Computed values

[DFT (PBE)] TaV2MoO6 (R3) (remark: doubtful): ΔEf = -2.09 eV/atom